Simulation summary

## MoNb<sub>2</sub> (Fmmm, #69)
DFT-PBEsol results
remark: without LO-TO splitting
maximum zone-center phonon frequency (no LO-TO splitting): 213 cm^-1

## InPtSn (P-4m2, #115)
PET-OMat-S (machine-learned potential) results
formation energy: -0.48 eV atom⁻¹

## NbS<sub>2</sub> (R-3m, #166)
optB88-vdW results
average volume per atom: 20.1 Å³ per atom

## CoNiRu<sub>2</sub> (P3m1, #156)
MACE-MPA-0 (machine-learned potential) results
remark: without LO-TO splitting
maximum zone-center phonon frequency (no LO-TO splitting): 253 cm^-1